First-principles data

formula, method, remark, barrier height ΦBn [eV], barrier height ΦBp [eV]
GdFeO3-type SrRuO3(100)/cubic LaAlO3(110), r2SCAN+rVV10 with HSE06 band edges, this method failed a lab check: a barrier's change between two metals on one substrate, 2.44, 2.43